Task: estimate the PBEsol result for NaRhO2 (space group R3m).
Answer: minimum optical phonon frequency ω_min at the Γ point (imaginary modes negative) 141.2 cm-1, average lattice thermal conductivity at 300 K 27.86 W/m·K, κL perpendicular to c at 300 K 38.20 W/m·K, lattice thermal conductivity κL along c at 300 K 7.177 W/m·K and mean κ_lat of the monoisotopic crystal at T = 300 K 27.89 W/m·K

Task: estimate the r²SCAN result for Al2InGaAsSb3 (space group Amm2) (on the lattice of Al2InGaPSb3).
Answer: minimum optical phonon frequency ω_min at the Γ point (imaginary modes negative) 32.63 cm-1

Q: What does MACE-MPA-0 (machine-learned potential) give for Mg3Ga2O6 (space group R3m)?
A: The minimum optical phonon frequency ω_min at the Γ point (imaginary modes negative) is 61.70 cm-1.

Q: What does r²SCAN give for dibarium germanate (space group Ama2)?
A: The minimum optical phonon frequency ω_min at the Γ point (imaginary modes negative) is 54.19 cm-1, the ⟨ε∞⟩ is 3.344 and the isotropically averaged refractive index n(λ → ∞) is 1.829.
In the lab, Ba2GeO4 (orthorhombic, Pnma) shows a refractive index of 1.83 (at 589 nm, least principal value).

Q: What does rev-vdW-DF2 give for galena (lead monosulfide) (+1.5% shear strain between [110] and [001])?
A: The minimum optical phonon frequency ω_min at the Γ point (imaginary modes negative) is 45.73 cm-1.

Q: What does r²SCAN give for GaAl3N3As (space group Cm) (at 8 GPa)?
A: The minimum optical phonon frequency ω_min at the Γ point (imaginary modes negative) is 107.0 cm-1.

Task: estimate the PBEsol result for CaCuO2 (space group P4/mmm).
Answer: minimum optical phonon frequency ω_min at the Γ point (imaginary modes negative) 114.7 cm-1

Task: estimate the r²SCAN result for Li3NbSe3Te (space group R3m).
Answer: minimum optical phonon frequency ω_min at the Γ point (imaginary modes negative) 46.49 cm-1, ⟨ε∞⟩ 3.567, isotropically averaged refractive index n(λ → ∞) 1.889 and signed birefringence (nε − nω) 0.068

Q: What does PBEsol give for PbSc2RuO6 (space group R3) (+1% biaxial strain in the (0001) plane)?
A: The minimum optical phonon frequency ω_min at the Γ point (imaginary modes negative) is 67.27 cm-1.

Task: estimate the HSE06 result for AgSn2 (space group Fm-3m) (+1.6% biaxial strain in the (111) plane).
Answer: minimum optical phonon frequency ω_min at the Γ point (imaginary modes negative) 79.31 cm-1

Q: What does PET-OMAD-S+D3(BJ) (machine-learned potential) give for MgLa2SnO6 (space group R-3) (+0.8% uniaxial strain along [0001])?
A: The minimum optical phonon frequency ω_min at the Γ point (imaginary modes negative) is 73.19 cm-1.

Q: What does r²SCAN give for BaMg2Bi2 (space group I4/mmm)?
A: The minimum optical phonon frequency ω_min at the Γ point (imaginary modes negative) is 47.38 cm-1, the average lattice thermal conductivity at 300 K is 1.493 W/m·K, the κL perpendicular to c at 300 K is 1.783 W/m·K and the mean κ_lat of the monoisotopic crystal at T = 300 K is 1.571 W/m·K.

Q: What does r²SCAN give for InGa2P2Bi (space group Cm)?
A: The minimum optical phonon frequency ω_min at the Γ point (imaginary modes negative) is 50.53 cm-1, the average lattice thermal conductivity at 300 K is 12.67 W/m·K and the mean κ_lat of the monoisotopic crystal at T = 300 K is 12.77 W/m·K.

Task: estimate the MACE-MPA-0 (machine-learned potential) result for pyrochlore Lu2V2O7 (space group Fd-3m) (at 9 GPa).
Answer: minimum optical phonon frequency ω_min at the Γ point (imaginary modes negative) 67.66 cm-1

Task: estimate the PET-OMat-S (machine-learned potential) result for CdPt2In (space group Pmm2).
Answer: minimum optical phonon frequency ω_min at the Γ point (imaginary modes negative) 26.02 cm-1

Task: estimate the PBEsol result for ScMnAsO (space group P4/nmm) (-0.5% biaxial strain in the (001) plane).
Answer: minimum optical phonon frequency ω_min at the Γ point (imaginary modes negative) 81.15 cm-1